Simulation summary

According to r²SCAN, orthorhombic Sc1 Y3 (space group #25) has a nearest neighbours (Y–Sc) of 3.50 Å and a nearest neighbours (Y–Y) of 3.50 Å. At the r²SCAN level, La4NiRh3 (space group Pmm2) shows a nearest neighbours (Ni–Rh) of 2.70 Å, a nearest neighbours (La–Rh) of 2.91 Å and a nearest neighbours (La–Ni) of 2.96 Å. According to r²SCAN, cubic Au2 In1 Pr1 (space group #225) has a nearest neighbours (Au–In) of 3.09 Å and a nearest neighbours (Pr–Au) of 3.09 Å. At the r2SCAN+U level, monoclinic Ac1 Np2 O8 (space group #8) shows a nearest neighbours (Np–O) of 1.83 Å and a nearest neighbours (Ac–O) of 2.36 Å. At the r2SCAN+rVV10 level, o'-phosphorus(V) oxide (space group #62) shows a nearest neighbours (P–O) of 1.44 Å. At the r2SCAN+U+rVV10 level, triclinic (NH4)2Ni(H2P2O7)2·2H2O (space group #2) shows a nearest neighbours (H–O) of 0.98 Å, a nearest neighbours (N–H) of 1.03 Å, a nearest neighbours (P–O) of 1.50 Å and a nearest neighbours (Ni–O) of 2.04 Å. According to r²SCAN, cubic Ga1 Pt1 Tc1 Ti1 (space group #216) has a nearest neighbours (Tc–Ga) of 2.66 Å, a nearest neighbours (Ti–Pt) of 2.66 Å and a nearest neighbours (Ti–Tc) of 2.66 Å. According to r²SCAN, cubic Al4 Ca3 Pt4 (space group #217) has a nearest neighbours (Pt–Al) of 2.43 Å and a nearest neighbours (Ca–Pt) of 3.15 Å. At the r2SCAN+rVV10 level, trigonal Br6 In1 K1 Sr1 (space group #163) shows a nearest neighbours (In–Br) of 2.69 Å, a nearest neighbours (Sr–Br) of 3.04 Å and a nearest neighbours (K–Br) of 3.23 Å. According to r²SCAN, monoclinic Cu12 Ga2 Zn5 (space group #12) has a nearest neighbours (Cu–Zn) of 2.43 Å, a nearest neighbours (Cu–Cu) of 2.46 Å and a nearest neighbours (Cu–Ga) of 2.48 Å. At the r²SCAN level, hexagonal Gd1 H9 Re1 (space group #194) shows a nearest neighbours (Re–H) of 1.70 Å and a nearest neighbours (Gd–H) of 2.39 Å. At the r²SCAN level, Ag4MgF7 (space group C2/m) shows a nearest neighbours (Mg–F) of 1.88 Å and a nearest neighbours (Ag–F) of 2.24 Å. At the r²SCAN level, tetragonal Cu1 Ge1 Mn2 (space group #123) shows a nearest neighbours (Mn–Cu) of 2.66 Å and a nearest neighbours (Mn–Ge) of 2.66 Å. At the r2SCAN+rVV10 level, monoclinic Si1 Sn1 Te3 (space group #12) shows a nearest neighbours (Si–Te) of 2.51 Å and a nearest neighbours (Sn–Te) of 2.90 Å. According to r²SCAN, Zr3RhAl3Si2 (space group P-62m) has a nearest neighbours (Rh–Al) of 2.55 Å, a nearest neighbours (Al–Si) of 2.57 Å and a nearest neighbours (Zr–Si) of 2.81 Å. At the r²SCAN level, orthorhombic B4 U1 W1 (space group #55) shows a nearest neighbours (B–B) of 1.76 Å, a nearest neighbours (W–B) of 2.35 Å and a nearest neighbours (U–B) of 2.67 Å. According to r²SCAN, AgIn5Sn (space group C2/c) has a nearest neighbours (Ag–In) of 2.92 Å and a nearest neighbours (In–Sn) of 3.05 Å. At the r²SCAN level, orthorhombic O4 Ra2 Th1 (space group #55) shows a nearest neighbours (Th–O) of 2.28 Å and a nearest neighbours (Ra–O) of 2.77 Å. According to r2SCAN+rVV10, trigonal Ag1 Au1 Bi2 Sr2 (space group #156) has a nearest neighbours (Ag–Bi) of 2.81 Å, a nearest neighbours (Au–Bi) of 2.81 Å, a nearest neighbours (Sr–Au) of 3.43 Å and a nearest neighbours (Sr–Ag) of 3.44 Å. According to r²SCAN, tetragonal F5 K2 Pd1 Rb1 (space group #127) has a nearest neighbours (Pd–F) of 1.96 Å, a nearest neighbours (K–F) of 2.59 Å and a nearest neighbours (Rb–F) of 3.10 Å. According to r²SCAN, Ba3GaAlGe2 (space group Imm2) has a nearest neighbours (Ga–Al) of 2.51 Å, a nearest neighbours (Al–Ge) of 2.58 Å, a nearest neighbours (Ga–Ge) of 2.60 Å, a nearest neighbours (Ba–Ga) of 3.49 Å and a nearest neighbours (Ba–Ge) of 3.49 Å. At the r²SCAN level, tetragonal Pd1 Pt3 Rh2 (space group #123) shows a nearest neighbours (Rh–Pt) of 2.73 Å and a nearest neighbours (Pd–Pd) of 2.74 Å. At the r2SCAN+rVV10 level, CsHgPuSe3 (space group Cmcm) shows a nearest neighbours (Hg–Se) of 2.60 Å, a nearest neighbours (Pu–Se) of 2.95 Å and a nearest neighbours (Cs–Se) of 3.59 Å. According to r2SCAN+rVV10, monoclinic Cs1 Ra1 S4 Ta1 (space group #11) has a nearest neighbours (Ta–S) of 2.26 Å, a nearest neighbours (Ra–S) of 3.25 Å and a nearest neighbours (Cs–S) of 3.57 Å. At the r²SCAN level, La7Co3 (space group P63mc) shows a nearest neighbours (La–Co) of 2.74 Å. According to r²SCAN, monoclinic Cr1 Mg1 O6 Pu1 (space group #14) has a nearest neighbours (Cr–O) of 1.72 Å, a nearest neighbours (Pu–O) of 1.88 Å and a nearest neighbours (Mg–O) of 1.99 Å. At the r²SCAN level, orthorhombic Cd1 Cs1 O3 Sc1 (space group #63) shows a nearest neighbours (Sc–O) of 1.92 Å, a nearest neighbours (Cd–O) of 2.19 Å and a nearest neighbours (Cs–O) of 2.98 Å. At the r2SCAN+rVV10 level, triclinic C4H16B5NO11 (space group #1) shows a nearest neighbours (H–O) of 0.98 Å, a nearest neighbours (H–N) of 1.02 Å, a nearest neighbours (C–H) of 1.09 Å, a nearest neighbours (B–O) of 1.35 Å and a nearest neighbours (C–N) of 1.50 Å. At the r2SCAN+U level, monoclinic V(CO3)2 (vanadium(IV) carbonate) (space group #14) shows a nearest neighbours (C–O) of 1.26 Å and a nearest neighbours (V–O) of 1.86 Å. According to r²SCAN, orthorhombic C4 Hf6 Pd1 (space group #63) has a nearest neighbours (Hf–C) of 2.23 Å and a nearest neighbours (Hf–Pd) of 2.62 Å. According to r²SCAN, monoclinic Al1 Ba2 Eu1 O5 (space group #4) has a nearest neighbours (Al–O) of 1.76 Å, a nearest neighbours (Eu–O) of 2.22 Å and a nearest neighbours (Ba–O) of 2.62 Å. According to r²SCAN, trigonal O6 Rh1 Te1 Zn1 (space group #163) has a nearest neighbours (Te–O) of 1.94 Å, a nearest neighbours (Rh–O) of 1.98 Å and a nearest neighbours (Zn–O) of 2.13 Å.